zircosulfate (Zr(SO4)2·4H2O): calculated and measured properties

Formation energy: calculated: r²SCAN+rVV10 -1.593 eV/atom | expt.: -825.6 kcal/mol for Zr(SO4)2(H2O)4, or -1.557 eV/atom (formation enthalpy, single crystal, 298.15 K)
Density: calculated: r²SCAN+rVV10 2.89 g/cm³ | expt.: 2.8 g/cm³ (298 K)